First-principles data

| compound | symmetry | case | functional | result |
|---|---|---|---|---|
| silver rhodium telluride (AgRh₄Te₈) | F-43m, no. 216 | - | r2SCAN+rVV10 | absorptive part of the interband relative permittivity at 0.5 eV 22; absorptive part of the interband relative permittivity at 0.75 eV 35; absorptive part of the interband relative permittivity at 1 eV 27; absorptive part of the interband relative permittivity at 1.25 eV 9.2; absorptive part of the interband relative permittivity at 1.5 eV 12; absorptive part of the interband relative permittivity at 2 eV 15 |
| strontium platinum zirconium oxide (Sr₄PtZr₃O₁₂) | P-1, no. 2 | - | DFT (r2SCAN) | energy spacing of the two uppermost valence bands 0.24 eV |
| Ag₂SbBS₄ | Pmn2₁, no. 31 | - | DFT (r2SCAN) | principal component of the electric field gradient at the boron site 0.54 ×10²¹ V/m²; electric field gradient asymmetry η at the boron nucleus 0.67; size of the B NMR quadrupolar coupling CQ 0.527 MHz; frequency of the uppermost B NQR line 0.283 MHz |
| intermetallic Ru₅Rh | Amm2, no. 38 | 99Ru Mössbauer parameters | DFT (r2SCAN) | mean IS (vs. metallic Ru) 0.02 mm/s |
| Ta2V2Mo3 | C2/m | - | DFT (r2SCAN) | minimum V–Mo interatomic distance 2.67 Å; minimum Ta–Mo interatomic distance 2.71 Å |
| intermetallic ScCu₂Zn₄ | I4/mmm, no. 139 | - | DFT (r2SCAN) | absorptive part of the interband relative permittivity at 3 eV 15; absorptive part of the interband relative permittivity at 5 eV 8.2 |
| Heusler Cu₂TiAl | - | - | DFT (r2SCAN) | volume-specific absorption cross-section σ_abs/V of a small sphere in H₂O (400–700 nm) 16 μm²/μm³; volume-specific absorption cross-section σ_abs/V of a small sphere in H₂O (700–1350 nm) 6.7 μm²/μm³ |
| Cs4P2Se9 | C2/c | - | r2SCAN+rVV10 shifted to the HSE06 gap | refractive index n at 18° from [100] (λ = 589 nm) 2.28; refractive index nb at 589 nm 2.32; n (λ = 589 nm, E at 21° to c) 2.61 |